Computed values

When YLaCd4 (No. 216) is calculated with DFT-PBEsol, the lowest optical phonon at the zone centre (negative if imaginary) is 60.55 cm⁻¹. When Pb3Si2 (No. 166) is calculated with DFT (r2SCAN), the lowest optical phonon at the zone centre (negative if imaginary) is 17.72 cm⁻¹.